Computed values

Compound & System & Functional & Remark & Result \\
\hline
interstitial oxygen near the interface between Si4O5N2 and Si(001) & a-Si4O5N2, 2.7 Å from interface 1, bonding 1 N + 1 Si (charge 0) / 2 Si (charge -2) & hybrid DFT (HSE06) & one site in one model & net spin moment (charge state -2) 0.00 μB; length of the O atom's shortest bond, to Si (charge state -2) 1.657 Å; intrinsic atomic orbital (IAO) charge of the O atom (charge state -2) -0.95 e \\
•N≡Ga2Al dangling bond with an added F, near the interface of Si3N4 on polar-face Al0.25Ga0.75N & N-face Al0.25Ga0.75N(000-1)/Si3N4, interface no. 2, 1.1 Å on the Al0.25Ga0.75N side & hybrid DFT (HSE06) & one site in one model; the passivant doesn't stay bonded at the defect; the defect moves or rebonds away from this site & net spin moment (charge state -2) 0.00 μB; length of the F atom's shortest bond, to Si (charge state -2) 1.710 Å; intrinsic atomic orbital (IAO) charge of the F atom (charge state -2) -0.52 e \\
N-decorated O vacancy near the interface of amorphous HfO2 on amorphous In2O3 & 1.3 Å deep in a-In2O3, measured from interface 1 & hybrid DFT (HSE06) & one site in one model; the passivant doesn't stay bonded at the defect & net spin moment (charge state +5) 0.00 μB; length of the N atom's shortest bond, to O (charge state +5) 1.214 Å; intrinsic atomic orbital (IAO) charge of the N atom (charge state +5) 0.38 e \\
interstitial H near the interface of SiO2 on relaxed Si0.25Ge0.75(001) & 8.7 Å inside Si0.25Ge0.75 from interface 1, neighbours 1 Ge + 1 Si (charge +1) and 1 Si (charge -1) & hybrid DFT (HSE06) & one site in one model; its depth differs with its charge & net spin moment (charge state +1) 0.00 μB; length of the H atom's shortest bond, to Si (charge state +1) 1.568 Å; intrinsic atomic orbital (IAO) charge of the H atom (charge state +1) -0.12 e \\
substitutional C on the O site plus added H near the a-SiO2/a-InGaZnO4 heterointerface (interface model 2) & 6.6 Å deep in a-InGaZnO4, measured from interface 1 & hybrid DFT (HSE06) & one site in one model & net spin moment (charge state +2) 1 μB; largest Hirshfeld spin of one atom, on C (charge state +2) 0.40 μB \\
tin on the silicon site near the SiO2/Si3N4 interface & a-SiO2 side, 1.2 Å from interface 2, local coordination 1 N + 3 O & hybrid DFT (HSE06) & one site in one model & net spin moment (charge state 0) 0.00 μB; length of the Sn atom's shortest bond, to O (charge state 0) 1.921 Å; intrinsic atomic orbital (IAO) charge of the Sn atom (charge state 0) 1.80 e \\
V_O–H complex near the o-Hf0.5Zr0.5O2(100)/a-SiO2 interface & d = 5.9 Å from interface 1, in the o-Hf0.5Zr0.5O2 region & hybrid DFT (HSE06) & one site in one model; the passivant doesn't stay bonded at the defect; its depth differs with its charge & net spin moment (charge state +3) 0.00 μB; length of the H atom's shortest bond, to O (charge state +3) 0.966 Å; intrinsic atomic orbital (IAO) charge of the H atom (charge state +3) 0.36 e \\
interstitial boron near the interface between amorphous Al2O3 and the underlying amorphous InGaZn4O7 & amorphous InGaZn4O7 layer, 1.2 Å away from interface 1, bonded to 3 oxygen atom(s) when the charge is +3 and 3 when it is +1 & hybrid DFT (HSE06) & one site in one model; its depth differs with its charge & net spin moment (charge state +3) 0.00 μB; length of the B atom's shortest bond, to O (charge state +3) 1.352 Å; intrinsic atomic orbital (IAO) charge of the B atom (charge state +3) 0.60 e \\